Computed values

amorphous InGaZnO4 (cooled at 270 K/ps), O atom (neighbours Zn at 1.90 Å (which has 4 O), Zn at 1.95 Å (4 O), In at 2.09 Å (5 O), Zn at 2.09 Å (5 O); 3.29 Å from the defect) at an O vacancy (charge 0; the missing O was bonded to 1 In, 1 Ga and 1 Zn; nearest metals Ga at 1.6 Å, In at 2.4 Å, Zn at 2.5 Å, Zn at 2.8 Å and In at 3.0 Å) / r²SCAN ΔSCF (remark: not checked against measurements; a learned potential made the glass; it may ionize in a larger cell) / ΔBE(O 1s) relative to the O mean in the defect-free film: -0.43 eV